DFT results

* Cs3W2Cl9 (10-10) (P6_3/mmc, no. 194), terminated by a half layer of CsCl, with 2 Cl, CsW, Cl, 2 Cl, Cl, CsW, 2 Cl, CsCl and 2 Cl beneath: r2SCAN+U+rVV10 isotropic surface stress f (tensile positive) 0.0 N/m
* CaMnSn (101) (P4/nmm, no. 129), Ca-terminated, with Mn beneath: r2SCAN isotropic surface stress f (tensile positive) 0.0 N/m
* Ba2LaInSe4 (P2/m), (001) surface, ending in half a plane of BaIn over 2 Se: r2SCAN+rVV10 isotropic surface stress f (tensile positive) 0.0 N/m
* BaPdAs2 (001) (Cmcm, no. 63), BaPdAs2-terminated, with BaPdAs2 beneath: r2SCAN isotropic surface stress f (tensile positive) 0.9 N/m